According to MACE-MPA-0 (machine-learned potential), γ-TiFeH2 (Cmmm, orthorhombic) (started as P2/m) (remark: not the ground state) has a total-energy difference E − E_Cmmm of -0.01 meV per atom.